{"compound": "HgZn2Se2Te", "space_group": "P3m1", "system": "neutral tellurium monovacancy (V_Te), relative to the pure elements, supercell of 24 atoms", "method": "PET-OMAD-S+D3(BJ) (machine-learned potential)", "formation energy [eV]": 1.78}
{"compound": "Al6N2P3As", "space_group": "Cm", "system": "neutral lithium interstitial (Li_i), relative to the pure elements, supercell of 36 atoms", "method": "GGA-PBEsol", "formation energy [eV]": 0.24}
{"compound": "SiO2", "space_group": "Im-3m", "system": "neutral oxygen monovacancy (V_O) (site 1 of 2), 24-site supercell, μ_Si at the Si-rich limit", "method": "r²SCAN", "formation energy [eV]": 1.87}
{"compound": "TaNbMo5P7", "space_group": "P3m1", "system": "neutral H interstitial, 42-atom cell, from the pure elements", "method": "PET-MAD-S 1.6 (machine-learned potential)", "formation energy [eV]": 0.16}